Simulation summary

compound, symmetry, case, method, result
FeNi2F6, P42/mnm, -, r2SCAN+U, formation energy -2.38 eV atom⁻¹
B4As3P, P-4m2, temperature: 300, Boltzmann equation in r2SCAN, "mean phonon thermal conductivity at room temperature calculated with the r2SCAN functional 403.9 W m⁻¹ K⁻¹; smallest eigenvalue of the κ_L tensor at room temperature (r2SCAN-BTE) 262.52 W m⁻¹ K⁻¹; max/min LTC anisotropy at room temperature (DFT-r2SCAN + BTE) 1.81; average relative linewidth ⟨Γ/ω⟩ at room temperature from the r2SCAN phonon Boltzmann equation 0.07 %; proportion of κ_L due to wave-like phonon tunnelling at room temperature (Boltzmann equation, r2SCAN) 0.03 %"
Ta2Ti2O9, C2/m, -, r2SCAN meta-GGA, density 6.13 g cm⁻³; cohesive energy 7.08 eV atom⁻¹
WCrSi4, P6422, "(11-20) surface, no spin", r2SCAN meta-GGA, surface energy per unit area 2.17 J m-2